[r2SCAN] triclinic Bi7Ta3O18 (bismuth tantalum oxide) (space group P1): G-modulus = 49 GPa, elastic modulus (E) = 122 GPa
[r2SCAN] monoclinic Sc6GeS5 (space group C2/m): G-modulus = 62 GPa, elastic modulus (E) = 154 GPa
[r2SCAN] trigonal Co2NiPt4Cu2 intermetallic (space group P-3m1): G-modulus = 89 GPa, elastic modulus (E) = 234 GPa
[r2SCAN] Ba24InSb7(BO3)8 (space group P-3m1): G-modulus = 26 GPa, elastic modulus (E) = 66 GPa
[r2SCAN] tetragonal Mn2Co2CuSb2 (manganese cobalt copper antimonide) (space group P-4m2): G-modulus = 56 GPa, elastic modulus (E) = 143 GPa
[r2SCAN] tetragonal SrCu2SiSe4 (space group I-42m): G-modulus = 17 GPa, elastic modulus (E) = 47 GPa
[r2SCAN] triclinic Na14LiCuSi16O16N16 (space group P1): G-modulus = 68 GPa, elastic modulus (E) = 170 GPa
[r2SCAN] TaNiGe (space group Pnma): G-modulus = 84 GPa, elastic modulus (E) = 223 GPa
[r2SCAN] AlSi3N (space group Cc): G-modulus = 67 GPa, elastic modulus (E) = 167 GPa
[r2SCAN] trigonal RbKHf6Ti9C12O6 (space group P312): G-modulus = 99 GPa, elastic modulus (E) = 248 GPa
[r2SCAN] orthorhombic Y3Cu5 intermetallic (space group Cmcm): G-modulus = 19 GPa, elastic modulus (E) = 53 GPa
[r2SCAN] orthorhombic Ce4PdO9 (cerium palladium oxide) (space group Fmmm): G-modulus = 69 GPa, elastic modulus (E) = 183 GPa
[r²SCAN+rVV10] orthorhombic NaBNH5 (space group Pbca): G-modulus = 8 GPa, elastic modulus (E) = 20 GPa
[r²SCAN+U+rVV10] triclinic CrSiF6 (space group P-1): G-modulus = 27 GPa, elastic modulus (E) = 65 GPa
[r²SCAN+rVV10] monoclinic BiAsO3 (space group P21/c): G-modulus = 29 GPa, elastic modulus (E) = 70 GPa
[r²SCAN+rVV10] orthorhombic BiInO3 (bismuth indium oxide) (space group Pnma): G-modulus = 62 GPa, elastic modulus (E) = 164 GPa